formula	space group	theory	remark	result
La3GaO	Pm-3m	HSE06	-	ν (Hill average) 0.256; longitudinal acoustic velocity (polycrystalline average) 4.401 km s⁻¹; aggregate shear-wave velocity VS 2.519 km s⁻¹; Debye temperature (elastic) 284.8 K
pyrite-type OsO2	-	GGA-PBEsol	-	ν (Hill average) 0.296; longitudinal acoustic velocity (polycrystalline average) 6.662 km s⁻¹; aggregate shear-wave velocity VS 3.584 km s⁻¹; Debye temperature (elastic) 559.1 K
Ba2MgSeO6	Fm-3m	GGA-PBEsol	-	ν (Hill average) 0.242; longitudinal acoustic velocity (polycrystalline average) 6.135 km s⁻¹; aggregate shear-wave velocity VS 3.580 km s⁻¹; Debye temperature (elastic) 509.8 K
KYRuH6	F-43m	N12	-	ν (Hill average) 0.276; longitudinal acoustic velocity (polycrystalline average) 5.106 km s⁻¹; aggregate shear-wave velocity VS 2.841 km s⁻¹; Debye temperature (elastic) 432.3 K
BaPb3F8	Pm-3m	PBE0-1/3+SOC	-	ν (Hill average) 0.340; longitudinal acoustic velocity (polycrystalline average) 3.841 km s⁻¹; aggregate shear-wave velocity VS 1.893 km s⁻¹; Debye temperature (elastic) 241.8 K
Zn3Te2Cl2	I213	PBE0-1/3+SOC	-	ν (Hill average) 0.381
MgSnF6	Fm-3m	LDA	-	ν (Hill average) 0.298; longitudinal acoustic velocity (polycrystalline average) 6.281 km s⁻¹; aggregate shear-wave velocity VS 3.371 km s⁻¹; Debye temperature (elastic) 457.6 K
Nb2Ru6B	Fm-3m	GGA-PBEsol	-	ν (Hill average) 0.284; longitudinal acoustic velocity (polycrystalline average) 6.730 km s⁻¹; aggregate shear-wave velocity VS 3.694 km s⁻¹; Debye temperature (elastic) 514.9 K
Mo2Co3Cu	R-3m	r²SCAN	doubtful	ν (Hill average) 0.322; longitudinal acoustic velocity (polycrystalline average) 6.106 km s⁻¹; aggregate shear-wave velocity VS 3.131 km s⁻¹; Debye temperature (elastic) 450.1 K
ZrIrP	F-43m	GGA-PBEsol	-	ν (Hill average) 0.349; longitudinal acoustic velocity (polycrystalline average) 5.232 km s⁻¹; aggregate shear-wave velocity VS 2.519 km s⁻¹; Debye temperature (elastic) 322.9 K
LiCaIrH6	F-43m	N12	-	ν (Hill average) 0.244; longitudinal acoustic velocity (polycrystalline average) 4.297 km s⁻¹; aggregate shear-wave velocity VS 2.500 km s⁻¹; Debye temperature (elastic) 394.7 K
B1 BaTe	-	GGA-PBEsol	-	ν (Hill average) 0.266; longitudinal acoustic velocity (polycrystalline average) 3.268 km s⁻¹; aggregate shear-wave velocity VS 1.846 km s⁻¹; Debye temperature (elastic) 175.8 K